Crystal  Symmetry  Case  Theory  Result
GaAl7N8 (gallium aluminum nitride)  Cm, monoclinic  germanium dopant on an aluminum site, chemically ordered alloy, 4b site, 4 N neighbors, mean bond length 1.89 Å  DD-RSH-CAM  nearest-neighbour Ge–N distance, charge state +1 1.85 Å; Ge displacement from the ideal lattice site, charge state +1 0.01 Å; nearest-neighbour Ge–N distance, charge state -1 1.98 Å; Ge displacement from the ideal lattice site, charge state -1 0.02 Å
YAl3N4 (yttrium aluminum nitride)  Cm, monoclinic  germanium dopant on an yttrium site, alloy with an ordered atomic arrangement  HSE06  nearest-neighbour Ge–N distance, charge state +1 1.84 Å; Ge displacement from the ideal lattice site, charge state +1 0.04 Å